lone Cu adatom on the Sb-alloyed Ru(0001) surface, with Sb in 25% of top-layer sites by GGA-PBEsol (remark: the added element's arrangement is assumed) => distance to the nearest Ru atom (at its lowest site) 2.51 Å, height above the clean surface's outermost atom (at its lowest site) 1.53 Å, Bader charge (at its lowest site) 0.03 e, magnitude of its Hirshfeld spin moment (at its lowest site) 0.00 μB